Computed values

- gas-phase dissociative ionization e⁻ + WMe5 → WMe4⁺ + CH3 + 2 e⁻: B2GP-PLYP-D3(BJ)//ωB97X-D3(BJ) (remark: not checked against measurements) thermochemical threshold at 0 K 8.30 eV